Calculated properties

| Formula | Symmetry | Theory | Crystallographic density Dx [g/cc] | Mean nearest-neighbour distance [Å] | a [Å] | Lattice parameter c [Å] | Mean distance d_avg of the 6 nearest atoms from the Mg site [Å] |
|---|---|---|---|---|---|---|---|
| Mg2Sn2S3Se | R-3m | r²SCAN | 4.397 | 2.759 | 3.910 | 39.45 | 2.673 |